DFT results

HSE06 ΔSCF on r2SCAN+rVV10 geometries predicts that a surface O atom (bonded to Si, and to Zn of the adsorbate; 0.3 Å below the adsorbate-free surface's top heavy atom) beside the adsorbed product of the step O-SiMe3* + ZnEt2 → O-ZnEt* + SiMe3Et (earlier: SiMe3(NMe2) binds at O-H and loses NMe2 as HNMe2) on α-cristobalite SiO2(101) with 4.9 single silanols per nm² (coverage 0.61 per nm²) (remark: its lab check passed, but had no case like this; the product may have lower forms) has a binding energy E_b of the oxygen 1s level with respect to the vacuum level of the surface without adsorbates (calibrated to one measured line) of 536.29 eV and an O 1s chemical shift referenced to the substrate's own O 1s line of -1.66 eV.

PBEsol ΔSCF on r2SCAN+rVV10 geometries gives an O atom (in CH3O3S; bonded to S, and to Hf of the surface; one of 2 alike) of reacted MeSO3H (split into CH3O3S (on Hf) and H (on O)) on hydroxylated m-HfO₂(1̄11) slab with 2.3 singly coordinated and 2.3 bridge-bonded OH groups per nm² of surface (coverage = 0.76/nm2) (remark: its lab check passed, but had no case like this; other products may be lower) a binding energy E_b of the oxygen 1s level with respect to the vacuum level of the surface without adsorbates (calibrated to one measured line) of 537.03 eV and an O 1s chemical shift referenced to the substrate's own O 1s line of 1.68 eV.